W(110) + 0.5 ML O (2×1, 3-fold hollow) + 7.1 F(ads) per nm² (1.13 nm² cell) was studied in r2SCAN+rVV10 (remark: a rebuilt layer, which a real surface needn't reach; from a provisional projection), where its ⟨ICOHP⟩ of F–W bonds, added F bound to 2 W equals -2.88 eV and its ⟨ICOBI⟩(F–W), added F, CN_W = 2 equals 0.31.